DFT results

perovskite CdVO3 (space group Pnma); r²SCAN; mean atomic volume: 11 Å³/atom
BaPt$_{3}$Zn$_{5}$ (space group Cmcm); r2SCAN+rVV10; mean atomic volume: 19 Å³/atom
Cs2PdSe4 (space group C2/m); r2SCAN+rVV10; mean atomic volume: 34 Å³/atom
Rb2Ni3Se4 (space group Fddd); r²SCAN; mean atomic volume: 25 Å³/atom
BaPd$_{5}$ (space group P6/mmm); r²SCAN; mean atomic volume: 19 Å³/atom
AcRu$_{2}$As$_{2}$ (space group I4/mmm); r²SCAN; mean atomic volume: 20 Å³/atom
TiV3C4 (space group Pm-3m); r²SCAN; mean atomic volume: 9 Å³/atom
PtSeS (space group Pca2$_{1}$); r2SCAN+rVV10; mean atomic volume: 21 Å³/atom